According to GGA-PBE, the (110) surface plane of half-Heusler TiPtGe (4.2 Å thick) has a mean nearest-neighbour (NN) spacing of 2.482 angstrom, a film thickness measured between the outermost atomic centers of 2.318 angstrom and a shortest interatomic contact of 2.418 angstrom. According to GGA-PBE, a film, in (100) orientation, of ZrAl3 (zirconium trialuminide) (t ≈ 8 Å, outermost Al atoms replaced with Co) has a mean nearest-neighbour (NN) spacing of 2.467 angstrom, a thickness excluding van der Waals radii of 5.883 angstrom and a distance from a substituent to the closest unsubstituted atom of the slab of 2.404 angstrom. At the GGA-PBE level, a film, in (100) orientation, of IrO2 (iridium oxide) (t ≈ 11 Å, outermost O atoms replaced with Se) shows a mean nearest-neighbour (NN) spacing of 2.029 angstrom, a thickness excluding van der Waals radii of 12.25 angstrom and a distance from a substituent to the closest unsubstituted atom of the slab of 2.317 angstrom. According to GGA-PBE, the (110) surface plane of cubic CdO (cadmium oxide) (Fm-3m, cubic) (5.1 Å thick) has a mean nearest-neighbour (NN) spacing of 2.331 angstrom, a film thickness measured between the outermost atomic centers of 3.248 angstrom and a shortest interatomic contact of 2.319 angstrom.